Calculated properties

We ran DFT (PBEsol) on $\mathrm{Zr_{Sc}}$ in ScTe (P6$_{3}$/mmc, hexagonal) (x_Zr = 25%) and found that its density of states within about 0.4 eV of the Fermi level is 0.648 states/eV per atom.